First-principles data

When Cd2Hg4S5Se (P3m1) is calculated with Stillinger-Weber (force field), the VRH shear modulus G is 27.80 GPa, the Hill-averaged Young's modulus is 72.86 GPa, the elastic tensor component C11 is 103.8 GPa, the elastic tensor component C12 is 46.60 GPa, the elastic tensor component C13 is 42.04 GPa and the elastic tensor component C33 is 107.6 GPa.
When Au₄CuIn₅ (P3m1) is calculated with PET-OMat-S (machine-learned potential), the VRH shear modulus G is 8.25 GPa, the Hill-averaged Young's modulus is 23.65 GPa, the elastic tensor component C11 is 56.20 GPa, the elastic tensor component C12 is 51.73 GPa, the elastic tensor component C13 is 50.09 GPa and the elastic tensor component C33 is 163.1 GPa.
We ran PET-MAD-S 1.6 (machine-learned potential) on Zr₆CuTe₂ (P6̄2m) and found that its VRH shear modulus G is 57.49 GPa, its Hill-averaged Young's modulus is 147.4 GPa, its elastic tensor component C11 is 184.6 GPa, its elastic tensor component C12 is 71.34 GPa, its elastic tensor component C13 is 82.56 GPa and its elastic tensor component C33 is 174.5 GPa.
We ran MACE-MPA-0 (machine-learned potential) on Ta5Fe (Cmmm) and found that its VRH shear modulus G is 63.03 GPa, its Hill-averaged Young's modulus is 172.7 GPa, its Hill-averaged Poisson ratio is 0.370, its speed of sound (longitudinal, polycrystalline) is 4.408 km s⁻¹, its aggregate shear-wave velocity V_S is 2.003 km s⁻¹ and its Debye temperature from elastic constants is 261.9 K.
When CaNi₂Pd₂Al₆ (Amm2) is calculated with PET-OMat-S (machine-learned potential), the VRH shear modulus G is 42.03 GPa, the Hill-averaged Young's modulus is 111.6 GPa, the Hill-averaged Poisson ratio is 0.327, the speed of sound (longitudinal, polycrystalline) is 5.701 km s⁻¹, the aggregate shear-wave velocity V_S is 2.889 km s⁻¹ and the Debye temperature from elastic constants is 383.0 K.
When Rb2Ge2PAs (P3m1) is calculated with PBEsol, the VRH shear modulus G is 22.81 GPa, the Hill-averaged Young's modulus is 56.37 GPa, the elastic tensor component C11 is 69.13 GPa, the elastic tensor component C12 is 22.56 GPa and the elastic tensor component C13 is 18.72 GPa.
When MoMg6 (Fm-3m) is calculated with EAM (force field), the VRH shear modulus G is 24.05 GPa, the Hill-averaged Young's modulus is 62.52 GPa, the elastic tensor component C11 is 70.18 GPa, the elastic tensor component C12 is 43.07 GPa, the elastic tensor component C44 is 35.29 GPa and the Hill-averaged Poisson ratio is 0.300.
When Mg₂NiGa₃ (R3̄m) is calculated with SevenNet-l3i5 (machine-learned potential), the VRH shear modulus G is 23.15 GPa, the Hill-averaged Young's modulus is 63.47 GPa, the elastic tensor component C11 is 104.7 GPa, the elastic tensor component C12 is 66.93 GPa, the elastic tensor component C13 is 64.56 GPa and the elastic tensor component C33 is 142.6 GPa.
We ran rVV10 on C7H7ClN2O (P-1) and found that its VRH shear modulus G is 5.12 GPa, its Hill-averaged Young's modulus is 13.85 GPa and its Hill-averaged Poisson ratio is 0.353.
When AgPd₂Zn (P4/mmm) (started as P4/mmm) is calculated with PET-MAD-S 1.6 (machine-learned potential), the VRH shear modulus G is 43.53 GPa, the Hill-averaged Young's modulus is 116.9 GPa, the ΔE relative to Fm3̄m is -50.39 meV atom⁻¹, the Hill-averaged Poisson ratio is 0.343, the speed of sound (longitudinal, polycrystalline) is 4.136 km s⁻¹ and the aggregate shear-wave velocity V_S is 2.021 km s⁻¹.
We ran SevenNet-l3i5 (machine-learned potential) on Ni₆Al₅Si (Cmmm) and found that its VRH shear modulus G is 36.91 GPa, its Hill-averaged Young's modulus is 103.2 GPa, its Hill-averaged Poisson ratio is 0.398, its speed of sound (longitudinal, polycrystalline) is 6.034 km s⁻¹, its aggregate shear-wave velocity V_S is 2.480 km s⁻¹ and its Debye temperature from elastic constants is 366.2 K.
We ran PET-OMat-S (machine-learned potential) on MnGa₂ (P4/mmm) and found that its VRH shear modulus G is 68.43 GPa, its Hill-averaged Young's modulus is 167.0 GPa, its elastic tensor component C11 is 225.6 GPa, its elastic tensor component C12 is -5.19 GPa, its elastic tensor component C13 is 45.78 GPa and its elastic tensor component C33 is 294.2 GPa.
We ran PET-MAD-S 1.6 (machine-learned potential) on Pb₃Cd₂S₃Te₂ (R3m) and found that its VRH shear modulus G is 18.50 GPa, its Hill-averaged Young's modulus is 49.74 GPa, its elastic tensor component C11 is 73.09 GPa, its elastic tensor component C12 is 45.66 GPa, its elastic tensor component C13 is 41.02 GPa and its elastic tensor component C33 is 78.09 GPa.
When CsRbAgBi (P21/m) is calculated with PBEsol, the VRH shear modulus G is 6.26 GPa, the Hill-averaged Young's modulus is 16.46 GPa, the Hill-averaged Poisson ratio is 0.314, the speed of sound (longitudinal, polycrystalline) is 2.042 km s⁻¹ and the aggregate shear-wave velocity V_S is 1.063 km s⁻¹.
We ran r2SCAN on YbSb₂O₄I (P4/mmm) and found that its VRH shear modulus G is 36.70 GPa, its Hill-averaged Young's modulus is 91.33 GPa, its elastic tensor component C11 is 176.1 GPa, its elastic tensor component C12 is 94.61 GPa, its elastic tensor component C13 is 18.66 GPa and its elastic tensor component C33 is 52.38 GPa.
We ran SevenNet-0 (machine-learned potential) on NiPtIr6 (P4/nmm) and found that its VRH shear modulus G is 65.18 GPa, its Hill-averaged Young's modulus is 182.6 GPa, its elastic tensor component C11 is 358.6 GPa, its elastic tensor component C12 is 284.3 GPa, its elastic tensor component C13 is 278.6 GPa and its elastic tensor component C33 is 364.7 GPa.
When Fe₂Co₂Si (R3̄m) is calculated with PBEsol, the VRH shear modulus G is 109.4 GPa, the Hill-averaged Young's modulus is 283.1 GPa, the elastic tensor component C11 is 424.2 GPa, the elastic tensor component C12 is 160.0 GPa, the elastic tensor component C13 is 115.8 GPa and the elastic tensor component C33 is 427.4 GPa.
We ran MACE-MPA-0+D3(BJ) (machine-learned potential) on ZnAl₂ZrN₄ (Pm) and found that its VRH shear modulus G is 70.55 GPa, its Hill-averaged Young's modulus is 185.9 GPa, its Hill-averaged Poisson ratio is 0.318, its speed of sound (longitudinal, polycrystalline) is 7.566 km s⁻¹, its aggregate shear-wave velocity V_S is 3.912 km s⁻¹ and its Debye temperature from elastic constants is 569.5 K.
We ran MACE-MPA-0 (machine-learned potential) on In₃GaO (Pm3̄m) and found that its VRH shear modulus G is 8.76 GPa, its Hill-averaged Young's modulus is 24.14 GPa, its elastic tensor component C11 is 60.33 GPa, its elastic tensor component C12 is 19.45 GPa, its elastic tensor component C44 is 4.55 GPa and its Hill-averaged Poisson ratio is 0.378.
We ran r2SCAN on SrHfTeO₆ (P312) and found that its VRH shear modulus G is 47.12 GPa, its Hill-averaged Young's modulus is 122.0 GPa, its elastic tensor component C11 is 230.6 GPa, its elastic tensor component C12 is 114.3 GPa and its elastic tensor component C13 is 53.20 GPa.
When IrPtCo3Al5 (P4mm) is calculated with MACE-MPA-0 (machine-learned potential), the VRH shear modulus G is 88.09 GPa, the Hill-averaged Young's modulus is 231.2 GPa, the elastic tensor component C11 is 317.6 GPa, the elastic tensor component C12 is 130.5 GPa, the elastic tensor component C13 is 175.3 GPa and the elastic tensor component C33 is 252.0 GPa.
We ran PET-MAD-S 1.6 (machine-learned potential) on Ga₃Al₄P₆Sb (R3m) and found that its VRH shear modulus G is 43.51 GPa, its Hill-averaged Young's modulus is 109.3 GPa, its elastic tensor component C11 is 138.3 GPa, its elastic tensor component C12 is 45.41 GPa, its elastic tensor component C13 is 37.99 GPa and its elastic tensor component C33 is 154.2 GPa.
We ran PBEsol on CaSbAsO₆ (P312) and found that its VRH shear modulus G is 59.10 GPa, its Hill-averaged Young's modulus is 151.2 GPa, its elastic tensor component C11 is 272.4 GPa, its elastic tensor component C12 is 120.5 GPa and its elastic tensor component C13 is 56.45 GPa.
When Ba₆MgAg (I4/mmm) is calculated with PET-OMat-S (machine-learned potential), the VRH shear modulus G is 7.30 GPa, the Hill-averaged Young's modulus is 17.76 GPa, the elastic tensor component C11 is 19.07 GPa, the elastic tensor component C12 is 8.10 GPa, the elastic tensor component C13 is 5.99 GPa and the elastic tensor component C33 is 16.29 GPa.